First-principles data

## H6 Pd1 Rb2 (#225), neutral H vacancy defect, relative to the pure elements, supercell of 36 atoms
r2SCAN+D3(BJ) results
formation energy: 0.99 eV

## Al4 Ca5 (#12), neutral Al vacancy defect (next to 1 Al), Al-rich limit, 36-atom supercell
DFT-PBEsol results
formation energy: 0.72 eV

## γ-gallium selenide, Ti on the Se site (site 1 of 2), 1 of 14 replaced
rVV10 results
substitution energy: 2.91 eV

## Cd1 Mg1 S3 Zn1 (#44)
DFT-HSE06 results
calculated band gap: 3.15 eV